Crystal & Symmetry & Case & Functional & Remark & Result \\
\hline
monoclinic La4BiAs2Te & P2/m & V_Bi[0], 32 atoms per supercell & GGA-PBEsol & - & density of states within about 0.4 eV of the Fermi level 0.467 states/eV per atom \\
trigonal InAl2P2Sb & P3m1 & - & GGA-PBEsol & - & density of states within about 0.4 eV of the Fermi level 0.168 states/eV per atom \\
hexagonal SrPt3Si2 & P6/mmm & - & HSE06 hybrid DFT & - & density of states within about 0.4 eV of the Fermi level 0.382 states/eV per atom \\
tetragonal YNi3Si3 & I4/mmm & - & r2SCAN meta-GGA & - & density of states within about 0.4 eV of the Fermi level 0.351 states/eV per atom \\
hexagonal W2Ir3Co3 & P-6m2 & Rh_Ir, with 11.1% rhodium & HSE06 hybrid DFT & - & density of states within about 0.4 eV of the Fermi level 0.290 states/eV per atom; spin polarisation near the Fermi level -6.97 %; net spin moment of the cell 12.43 μB; largest spin moment on one atom 1.772 μB \\
Pd2InO4 & C2/c & Ga substituting for In, 1 in 4 & r2SCAN meta-GGA & - & density of states within about 0.4 eV of the Fermi level 0.289 states/eV per atom \\
tetragonal RuPt4 & I4/m & H_i[0], 30 atoms per supercell & r2SCAN meta-GGA & - & density of states within about 0.4 eV of the Fermi level 1.241 states/eV per atom \\
MgRuNiGa & F-43m & - & OFR2 & - & density of states within about 0.4 eV of the Fermi level 0.441 states/eV per atom \\
cubic TaMo15 & Pm-3m & Nb_Mo (site 2 of 4), 1 out of 30 & GGA-PBEsol & - & density of states within about 0.4 eV of the Fermi level 0.571 states/eV per atom \\
cubic Mo6IrCu & Pm-3 & Mo_Ir[0], 32 atoms per supercell & GGA-PBEsol & - & density of states within about 0.4 eV of the Fermi level 0.929 states/eV per atom \\
hexagonal Ti12Al4C7P & P-6m2 & distant pair & r2SCAN meta-GGA & - & density of states within about 0.4 eV of the Fermi level 0.320 states/eV per atom; interaction energy of the pair (negative for attraction) -0.202 eV \\
tetragonal ScPd9Ag2 & P4/mmm & Au_Ag, 1 out of 8 & GGA-PBEsol & - & density of states within about 0.4 eV of the Fermi level 0.876 states/eV per atom \\
monoclinic Sc6As5Se & C2/m & - & r²SCAN+rVV10 & - & density of states within about 0.4 eV of the Fermi level 0.206 states/eV per atom \\
Ca3Ag8Ga & Cm & - & HSE06 hybrid DFT & - & density of states within about 0.4 eV of the Fermi level 0.358 states/eV per atom \\
Ta2WN3 & P-6m2 & - & HSE06 hybrid DFT & - & density of states within about 0.4 eV of the Fermi level 0.286 states/eV per atom \\
tetragonal K4W2OCl10 & I4/mmm & - & r2SCAN meta-GGA & - & density of states within about 0.4 eV of the Fermi level 0.619 states/eV per atom \\
Sr5Ag2Zn & Fmmm & K substituting for Sr (9-fold site), 1 in 20 & HSE12s & - & density of states within about 0.4 eV of the Fermi level 0.666 states/eV per atom \\
monoclinic Y4GeBiSe2 & P2/m & Pb_Bi, 1 out of 4 & DFT-LDA & - & density of states within about 0.4 eV of the Fermi level 0.265 states/eV per atom \\
trigonal PtSSe & P3m1 & S_Se[0] (site 1 of 3), 36 atoms per supercell & r²SCAN+rVV10 & - & density of states within about 0.4 eV of the Fermi level 0.076 states/eV per atom \\
BaAg2BSe4 & I-42m & C substituting for B, 1 in 4 & r²SCAN+SOC & - & density of states within about 0.4 eV of the Fermi level 0.310 states/eV per atom \\
tetragonal Ba2RuRhGe2 & P-4m2 & Ge_Rh[0], 24 atoms per supercell & HSE06 hybrid DFT & - & density of states within about 0.4 eV of the Fermi level 0.558 states/eV per atom \\
tetragonal HfVO4 & I41md & - & r2SCAN meta-GGA & - & density of states within about 0.4 eV of the Fermi level 0.251 states/eV per atom; spin polarisation near the Fermi level 99.95 %; largest spin moment on one atom 1.036 μB \\
rhombohedral Y8SbTe4Se3 & R-3m & V_Se[0], 32 atoms per supercell & r2SCAN meta-GGA & - & density of states within about 0.4 eV of the Fermi level 0.508 states/eV per atom \\
HfZrMoZn & F-43m & - & HSE06 hybrid DFT & - & density of states within about 0.4 eV of the Fermi level 0.635 states/eV per atom \\
orthorhombic La2ScPd4Si3 & C222 & Ga_Si (5-fold site), 1 out of 9 & SCAN+rVV10 & - & density of states within about 0.4 eV of the Fermi level 0.605 states/eV per atom \\
orthorhombic Nb3HfV2GeSi2 & Amm2 & - & optPBE-vdW & - & density of states within about 0.4 eV of the Fermi level 0.813 states/eV per atom; spin polarisation near the Fermi level 7.07 %; largest spin moment on one atom 0.719 μB \\
SnAsTe3 & - & Pb_As in a sheet, 1 out of 7 & SCAN+rVV10 & doubtful: the cells may differ in a second way, such as a distortion that only some of them made, so their differences needn't come from the stated change & density of states within about 0.4 eV of the Fermi level 0.417 states/eV per atom \\
cubic ZrCu4Zn & F-43m & Cu_Zr[0], 24 atoms per supercell & optPBE-vdW & - & density of states within about 0.4 eV of the Fermi level 0.476 states/eV per atom \\
orthorhombic Ni15AgB8 & Imm2 & - & SCAN+rVV10 & - & density of states within about 0.4 eV of the Fermi level 0.582 states/eV per atom \\
triclinic Ti2Ta2C3 & P-1 & Sn_Ta, 1 out of 8 & r²SCAN+SOC & - & density of states within about 0.4 eV of the Fermi level 0.325 states/eV per atom \\
trigonal Co5Pd & P-3m1 & Pt_Pd, with 12.5% platinum & GGA-PBEsol & - & density of states within about 0.4 eV of the Fermi level 0.987 states/eV per atom; spin polarisation near the Fermi level -48.85 %; net spin moment of the cell 67.44 μB; largest spin moment on one atom 1.830 μB \\
Sr2CaPt6PdB2 & C2/m & Al substituting for Pt, 1 in 18 & HSEsol & - & density of states within about 0.4 eV of the Fermi level 0.253 states/eV per atom \\